CuFr5O2Se (P4/mmm) by r2SCAN+rVV10 → nearest neighbours (Cu–O) 1.78 Å, nearest neighbours (Fr–O) 2.97 Å, nearest neighbours (Fr–Se) 3.91 Å
ZnPd9Fe2 (P4/mmm) by r2SCAN → mean Bader basin volume (Fe) 10.7 Å³, mean Bader basin volume (Pd) 15.6 Å³, mean Bader basin volume (Zn) 11.3 Å³